compound, symmetry, system, observed, functional, remark, result
Pr2CN2O2, P-3m1, +1.5% uniaxial strain along [11-20], -, r2SCAN, -, largest local magnetic moment (spin contribution) 1.834 μ_B
MgCuZnO3, #156, -, -, HSE03, -, largest local magnetic moment (spin contribution) 0.778 μ_B
Li17Ni3Sn6, #157, -, -, PBE, -, largest local magnetic moment (spin contribution) 0.000 μ_B
NaCr2O4, Imma, -, -, PBEsol, not the ground state, largest local magnetic moment (spin contribution) 2.308 μ_B
CaCu2VF8, #82, -, -, PBE+U, -, largest local magnetic moment (spin contribution) 1.930 μ_B
GdTaP2Cl2, #166, -, -, HSEsol, -, largest local magnetic moment (spin contribution) 7.017 μ_B
Mn2HfTiO6, #146, ε_biax = -0.5% in the (0001) plane, -, PBEsol, -, largest local magnetic moment (spin contribution) 4.467 μ_B
TiNbI8, #5, -, -, LDA, -, largest local magnetic moment (spin contribution) 0.569 μ_B
MnPt6Si, P4/mmm, -, -, RPBE, not the ground state; doubtful, largest local magnetic moment (spin contribution) 3.789 μ_B
HfZr2TiS8, #25, -, -, HSE06, -, largest local magnetic moment (spin contribution) 0.124 μ_B
FeReO3F2, #63, -, -, r2SCAN, -, largest local magnetic moment (spin contribution) 3.660 μ_B
RbNiCl3, P63/mmc, -1% uniaxial strain along [0001], "unstrained RbNiCl3 (P63/mmc): ordered moment = 1.3 μB (for Ni, extrapolated to 0 K, neutron diffraction)", PBE, -, largest local magnetic moment (spin contribution) 1.485 μ_B; strain energy E_s 0.517 meV per atom; uniaxial normal stress (compression negative) -0.488 GPa